Ge3SiC4 in Cm, (010) surface, 13.0 Å film by GGA-PBEsol → surface formation energy 0.8 J m-2